Calculated properties

Formula  Space group  System  Method  Result
wurtz-stannite Cu2HgSiS4  -  -  r²SCAN+rVV10  bulk modulus B 84 GPa
AgIn2AsS2  Cc  -  HSE  theoretical band gap 0.9 eV
Hf6C  P-31m  (10-10) surface plane  r²SCAN  work function 3.3 eV
Pr4CoNi  Pmc21  -  r²SCAN  volumetric mass density 7.15 g/cm3; energy relative to competing phases 61 meV/atom; DOS(EF) 0.92 per eV per atom
Sc7Al3  Cmmm  (010) surface plane  r²SCAN  surface energy 1.1 J/m2
ZrAs  Fm-3m  -  r²SCAN  volumetric mass density 6.78 g/cm3; energy relative to competing phases 64 meV/atom; crystal binding energy relative to isolated atoms 5.54 eV/atom; DOS(EF) 0.51 per eV per atom
ZrTi2Sb  Cmcm  (101) surface  r²SCAN  surface energy 1.6 J/m2
BaLa5Bi6  C2/m  -  r²SCAN, with independent particles  k_film(193 nm) 2.22; thin-film refractive index (n) at λ = 193 nm 1.15; absorber thickness for OD = 3 at λ = 193 nm 50 nm